Calculations on the gas-to-solid reaction forming one Ir(s) from IrF6(g) and 3/2 SiH4(g), with 3/2 SiF4(g) and 3 H2(g) as by-products with CCSD(T) with measured sublimation enthalpies yield a reaction enthalpy at 298 K of -16.13 eV.